Computed values

* BaSrF4 (P4/mmm): DFT (PBEsol) (remark: doubtful) static dielectric constant 8
* AgO2F6 (P-1), at 1 GPa: HSE06+D3(BJ) (remark: doubtful: the cell isn't fully relaxed) largest atomic spin magnetic moment 0.314 μB
* ordered LaZnGe0.5Sn0.5 (P-6m2): DFT (PBEsol) enthalpy of formation -0.7 eV per atom
* Al4NP2As (Cm): GW (G₀W₀@r²SCAN) theoretical minimum direct band gap 1.450 eV
* marcasite-type NiSe2 (Pnnm): DFT (r2SCAN) (remark: without LO-TO splitting) highest-frequency Γ mode without LO–TO splitting 210 cm^-1
* NiCu3 (Pm-3m), lattice parameters set to NiPt3 values: hybrid DFT (HSE06) (remark: doubtful) density of states within about 0.2 eV of the Fermi energy 0.200 states/eV per atom, DOS spin polarization near EF 34.15 %
* FrKBr2 (R-3m), lattice parameters set to FrKI2 values: DFT (PBEsol) theoretical minimum direct band gap 3.668 eV
* CdCuAg4 (C2/m): DFT (PBEsol) enthalpy of formation 0.0 eV per atom
* CaHfSb (P4/nmm): DFT (r2SCAN) basal-plane ρe-ph at 300 K 17.66 μΩ-cm, phonon-limited resistivity along the c axis at 300 K 232.2 μΩ-cm, e-ph coupling constant 0.175, electron mean free path at 300 K 17.63 nm
* BaS3 (Aea2): DFT (PBEsol) (remark: without LO-TO splitting) highest-frequency Γ mode without LO–TO splitting 470 cm^-1
* Y6C3Se2S (C2/m), +1.5% biaxial strain parallel to (001), zero out-of-plane strain: DFT (r2SCAN) strain energy 7.047 meV atom⁻¹, avg. in-plane stress (+ = tension) 3.690 GPa
* Na3HCl2 (P-3m1): PET-MAD-S 1.6+D3(BJ) (machine-learned potential) G_VRH 16.13 GPa, Young's modulus E in the Hill approximation 39.57 GPa, elastic stiffness constant C11 44.08 GPa, elastic stiffness constant C12 15.84 GPa, elastic stiffness constant C13 13.59 GPa, elastic stiffness constant C33 43.09 GPa